tetragonal Pb₂HfTiO₆ (P4mm) (+1.6% biaxial strain parallel to (001), zero out-of-plane strain) was studied in DFT (PBEsol) (remark: doubtful), where its electron effective mass m* equals 0.87 m_0. Within DFT (LDA), monoclinic WMoS₂Se₂ (Cm) (biaxially strained by -1.5% in the (100) plane) is found to have an electron effective mass m* of 0.57 m_0. tetragonal Na₃V₆N₁₁ (P4bm) (-3% uniaxial deformation along [100], cell otherwise fixed) was studied in r2SCAN+D3(BJ), where its electron effective mass m* equals 2.02 m_0. InAlPSb (P3m1) was studied in MS2, where its electron effective mass m* equals 0.11 m_0. Within r2SCAN+D3(BJ)-ATM, orthorhombic Ba₃ZrTi₂O₉ (Amm2) (+2% biaxial strain parallel to (001), zero out-of-plane strain) is found to have an electron effective mass m* of 1.30 m_0. Within DFT (PBEsol), tetragonal CsKSn₂Br₆ (P4/mmm) (remark: doubtful: the gap is so narrow that the bands may be inverted) is found to have an electron effective mass m* of 0.07 m_0. Within DFT (PBE), tetragonal Sr₂SnTiO₆ (P4/mmm) (remark: doubtful) is found to have an electron effective mass m* of 0.68 m_0. ScGaO3 (Cm) (-2.4% biaxial strain in the (010) plane) was studied in rVV10, where its electron effective mass m* equals 0.41 m_0. Within mBJ, monoclinic Pt₄S₅Se₃ (Cm) (remark: doubtful) is found to have an electron effective mass m* of 0.44 m_0. Within rev-vdW-DF2, tetragonal NaCa₂LaTi₄O₁₂ (P4̄2m) (+1.6% biaxial strain parallel to (100), zero out-of-plane strain) is found to have an electron effective mass m* of 0.70 m_0. orthorhombic lithium tetrabromogallate (Cmmm) (using the LiAlBr₄ cell parameters) was studied in LDA (VWN), where its electron effective mass m* equals 0.26 m_0. trigonal InScAl₂N₄ (P3m1) (biaxially strained by -1% in the (101̄0) plane) was studied in rVV10, where its electron effective mass m* equals 0.27 m_0. Within DFT (PBE), rhombohedral AlGaZnO₄ (R3m) is found to have an electron effective mass m* of 0.25 m_0. Within DFT (LDA), monoclinic ZrTi₃O₈ (Cm) (biaxially strained by +2.4% in the (100) plane) is found to have an electron effective mass m* of 2.23 m_0. Within DFT (PBEsol), BaPbSn2O6 (P4/mmm) (+3.6% shear strain between [100] and [001]) is found to have an electron effective mass m* of 0.22 m_0. Within DFT (PBE), Te2P2O9 (Cc) (+0.5% uniaxial strain along [100]) (remark: doubtful) is found to have an electron effective mass m* of 2.28 m_0. Within DFT (r2SCAN), Ba3AsPO8 (R3m) (+3% uniaxial strain along [0001]) is found to have an electron effective mass m* of 0.52 m_0. Within rev-vdW-DF2, orthorhombic InBN₂ (Pmma) is found to have an electron effective mass m* of 0.20 m_0. Within DFT (PBE), rhombohedral InGa₂AlO₆ (R3) (biaxially strained by -0.5% in the (0001) plane) is found to have an electron effective mass m* of 0.24 m_0. Within DFT (PBE), monoclinic MgZrTa₂O₈ (P2) (remark: doubtful) is found to have an electron effective mass m* of 1.32 m_0. monoclinic Hf₃ZrO₈ (C2/m) was studied in DFT (PBE), where its electron effective mass m* equals 0.79 m_0. fluorite cadmium(II) fluoride (under uniaxial strain of -3% in the [110] direction) was studied in WC, where its electron effective mass m* equals 0.37 m_0. Experimentally, unstrained CdF2 (Fm-3m) has an electron mass of 0.4 m_e. Within SCAN, trigonal LaBiAl₂O₆ (P3̄m1) is found to have an electron effective mass m* of 0.48 m_0. Within AM05, rhombohedral Ga₆AlP₃As₄ (R3m) is found to have an electron effective mass m* of 0.18 m_0.